Within TASK on r²SCAN+rVV10 geometries, a polar Pca2_1 Hf₀.₅Zr₀.₅O₂(111) slab between the (0001) faces of two ruthenium electrodes shorted together (6 cation planes thick, ordered alloy, hcp Ru strained to fit the film, abrupt single-domain model, polarization counted from cubic fluorite, with 1/2 O added for each outermost cation at its top interface, at the top electrode) (remark: the same calculation in r2SCAN+rVV10 missed its lab check; includes any change in the interface's bonding) is found to have an n-type Schottky barrier for P away from the electrode relative to P toward it of -0.11 eV. a wurtzite Al₀.₆₇Sc₀.₃₃N(0001) film sandwiched between two Pt(111) electrodes under short-circuit boundary conditions (8 cation planes thick, ordered alloy with zigzag chains of the rarer cation, fcc Pt strained to fit the film, abrupt single-domain model, with 1/3 N added for each outermost cation at its top interface, at the bottom electrode) was studied in r²SCAN+rVV10 (remark: this method missed its lab check; includes any change in the interface's bonding), where its n-type Schottky barrier for P away from the electrode relative to P toward it equals -0.31 eV, its electron barrier change ΔΦn upon switching, scaled to the thick-film limit (polarization away from the electrode minus toward it) equals -0.31 eV and its eff. screening length equals -0.013 angstrom. a polar Pca2_1 Hf₀.₅Zr₀.₅O₂(001) slab between the (110) faces of two tungsten electrodes shorted together (8 cation planes thick, ordered alloy, bcc W strained to fit the film, abrupt single-domain model, polarization counted from cubic fluorite, with Ta in place of all the outermost cations and 1/2 O added for each outermost cation at its top interface, at the top electrode) was studied in TASK on r²SCAN+rVV10 geometries (remark: the same calculation in r2SCAN+rVV10 missed its lab check; includes any change in the interface's bonding), where its n-type Schottky barrier for P away from the electrode relative to P toward it equals 0.82 eV.